Computed values

Compound; Symmetry; System; Theory; Remark; Result
CdAu₂Sn; Pm; -; r²SCAN; -; "crystal density 12.38 g/cm³; average nearest-neighbor distance 2.816 angstrom; lattice parameter a 3.654 angstrom; b-axis lattice constant 4.271 angstrom; lattice parameter c 5.661 angstrom; conventional-cell β 108.4 deg"
Al₃B₂As₅; R3m; ε_biax = +2.4% in the (10-10) plane, all other strains zero; r²SCAN; without LO-TO splitting; highest-frequency Γ mode without LO–TO splitting 631 cm⁻¹
Cs₂NaAsCl₆; Fm-3m; -; LDA; -; largest normal-mode wavenumber at the simulation cell's Brillouin-zone center 291.3 cm⁻¹
Li₂TlGaTe₄; I-4; -; LDA; doubtful; CBM effective mass 0.41 m_0